optPBE-vdW run on hexagonal TaRh2 (space group P63/mmc), neutral Rh vacancy (V_{Rh}) (11-fold site), 36 atoms per supercell finished: average DOS within approximately ±0.4 eV of the Fermi level = 0.708 states/eV per atom
r2SCAN meta-GGA run on monoclinic CoNi7Ge4 (space group Pm) finished: average DOS within approximately ±0.4 eV of the Fermi level = 0.471 states/eV per atom
SCAN+rVV10 run on A15 Nb3Ge, Re atom occupying a Nb lattice site (Re_{Nb}), site fraction 1/24 finished: average DOS within approximately ±0.4 eV of the Fermi level = 0.944 states/eV per atom
DFT (PBEsol) run on monoclinic Pt7Ag5 (space group P2/m), Au atom occupying an Ag lattice site (Au_{Ag}) (next to 5 Ag and 7 Pt), site fraction 1/10 finished: average DOS within approximately ±0.4 eV of the Fermi level = 0.861 states/eV per atom
DFT (PBEsol) run on tetragonal TaMn2Ge (space group P4/mmm), Ga atom occupying a Ge lattice site (Ga_{Ge}), 12.5% Ga substitution finished: average DOS within approximately ±0.4 eV of the Fermi level = 0.796 states/eV per atom, spin polarisation near the Fermi level = -52.09 %, total magnetic moment per cell = 8.608 μB, max. atomic spin moment ms = 0.642 μB
DFT (PBEsol) run on tetragonal NbNi4Al5 (space group P4/mmm) finished: average DOS within approximately ±0.4 eV of the Fermi level = 0.426 states/eV per atom
HSE12s run on cubic MgSc2Ir (space group Fm-3m), Hf atom occupying a Sc lattice site (Hf_{Sc}), site fraction 1/16 finished: average DOS within approximately ±0.4 eV of the Fermi level = 0.561 states/eV per atom
r2SCAN meta-GGA run on PtTe2 (space group Pnma) finished: average DOS within approximately ±0.4 eV of the Fermi level = 0.377 states/eV per atom
MS-PBEl run on TaMo2S6, two-dimensional structure finished: average DOS within approximately ±0.4 eV of the Fermi level = 0.292 states/eV per atom
r²SCAN+D3(BJ) run on hexagonal Mo2P3 (space group P-6m2), As atom occupying a P lattice site (As_{P}) (6-fold site), site fraction 1/21 finished: average DOS within approximately ±0.4 eV of the Fermi level = 0.201 states/eV per atom
r2SCAN meta-GGA run on ScPd (space group Pm-3m), Ag substituting for Pd, 12.5% Ag (remark: doubtful) finished: average DOS within approximately ±0.4 eV of the Fermi level = 0.643 states/eV per atom
DFT (PBEsol) run on Mg2YAu2 (space group I4/mmm), Ga substituting for Au, 1 in 10 finished: average DOS within approximately ±0.4 eV of the Fermi level = 0.506 states/eV per atom
DFT (PBEsol) run on tetragonal ZrNi2Si2 (space group I4/mmm), Ga atom occupying a Ni lattice site (Ga_{Ni}), site fraction 1/10 finished: average DOS within approximately ±0.4 eV of the Fermi level = 0.478 states/eV per atom
HSE06+D3(BJ) run on Hf2Zr2TaSe10 (space group P-3m1) finished: average DOS within approximately ±0.4 eV of the Fermi level = 0.184 states/eV per atom
HSE06 hybrid DFT run on orthorhombic ScZnVO4 (space group Imma), neutral antisite Sc on the Zn sublattice (Sc_{Zn}), 28 atoms per supercell finished: average DOS within approximately ±0.4 eV of the Fermi level = 0.059 states/eV per atom, spin polarisation near the Fermi level = 99.94 %, total magnetic moment per cell = 9 μB, max. atomic spin moment ms = 1.933 μB
DFT (PBEsol) run on orthorhombic TaNbPt6 (space group Pmm2) finished: average DOS within approximately ±0.4 eV of the Fermi level = 0.566 states/eV per atom, ΔH_mix relative to TaPt3 (Pmmn) and NbPt3 (Pmmn) = -0.237 meV per atom
HSE06 hybrid DFT run on tetragonal LaZnNiGe2 (space group I-4m2) finished: average DOS within approximately ±0.4 eV of the Fermi level = 0.233 states/eV per atom
r2SCAN meta-GGA run on orthorhombic MoAl3Cu2 (space group Imm2) finished: average DOS within approximately ±0.4 eV of the Fermi level = 0.324 states/eV per atom
DFT (PBEsol) run on orthorhombic V4N3 (space group Fmmm) finished: average DOS within approximately ±0.4 eV of the Fermi level = 0.658 states/eV per atom
DFT (PBEsol) run on HfCoSn (space group P-62c) finished: average DOS within approximately ±0.4 eV of the Fermi level = 0.442 states/eV per atom
r2SCAN meta-GGA run on tetragonal Mo5Ag2 (space group I4/mmm), Zn atom occupying an Ag lattice site (Zn_{Ag}), 25% Zn substitution finished: average DOS within approximately ±0.4 eV of the Fermi level = 0.761 states/eV per atom
HISS run on orthorhombic Ba3Ga2Ge2 (space group Immm) finished: average DOS within approximately ±0.4 eV of the Fermi level = 0.270 states/eV per atom
HSE06 hybrid DFT run on SrPdP (space group P-6m2) (remark: doubtful) finished: average DOS within approximately ±0.4 eV of the Fermi level = 0.299 states/eV per atom
vdW-DF3-opt2 run on tetragonal NiPdAl2Pb2 (space group P-4m2) finished: average DOS within approximately ±0.4 eV of the Fermi level = 0.344 states/eV per atom